Calculated properties

According to SCAN, the Sr-Cu compound SrCu (space group No. 166) (+1.5% biaxial strain in the (0001) plane) has a mean density of states in a window of roughly ±0.2 eV centred on E_F of 0.550 states/eV per atom and an average Fermi velocity of 5.355 10⁵ m/s.

According to GGA-PBEsol, MnP-type MoAs (+1% biaxial strain in the (001) plane) has a calculated bandgap energy of 0.00 eV.